Computed values

orthorhombic TiNbGe2Si2 (F222) was studied in r²SCAN, where its enthalpy of formation equals -0.4 eV per atom.
rhombohedral ScIn2GaO6 (R3) ((10-10) in-plane biaxial strain of -1.5%) was studied in GGA-PBEsol, where its theoretical band gap equals 2.4 eV.
Within GGA-PBEsol, a sheet of AgGaSeTe is found to have a theoretical band gap of 0.0 eV.
AgAl (P-6m2) was studied in GGA-PBEsol, where its mean density of states in a window of roughly ±0.2 eV centred on E_F equals 0.241 states/eV per atom and its Fermi velocity averaged over the Fermi surface equals 9.846 10⁵ m/s.